Simulation summary

Crystal & System & Method & Ru self-force constant (same in all directions) [eV/Å²] \\
\hline
elemental silicon & ruthenium interstitial, neutral, 2 unpaired electrons & r²SCAN & 7.2 \\